triclinic O12S3Ti2 in P-1, no. 2; r2SCAN+U; magnetic moment: 0.12 μB per atom
cubic Ce2O7Zr2 in Fd-3m, no. 227; r2SCAN+U; magnetic moment: 0.18 μB per atom
Ba3Lu2O7 in I4/mmm; r2SCAN meta-GGA; magnetic moment: 0.17 μB per atom
triclinic F12MnTa2 in P-1, no. 2; r2SCAN+U+rVV10; magnetic moment: 0.33 μB per atom